Computed values

At the r²SCAN level, Mg3Mo4N8(0001) surface [P6_3/mmc, #194] shows a work function of 2.64 eV.
According to r²SCAN, Sc2ZrTaOs4(312) surface [P4/mmm, #123] has a work function of 3.69 eV.
According to vdW-DF3-opt2, Sn3Ta2S4(0001) surface [R-3m, #166] has a work function of 3.51 eV.
According to r²SCAN, the (170) surface of TiTaB3 [Cmcm] has a work function of 4.69 eV.
According to r2SCAN+D4, the (01-12) surface of Ra2S [P-3m1] has a work function of 2.16 eV.
At the r²SCAN level, the (310) surface of Pb2Lu2O7 [Fd-3m] shows a work function of 5.34 eV.
At the PBEsol level, Zr3Ta2Ga3C(11-22) surface [P6_3/mcm, #193] shows a work function of 3.85 eV.
At the r²SCAN level, the (10-12) surface of La6PdGa2 [P-62m] shows a work function of 2.75 eV.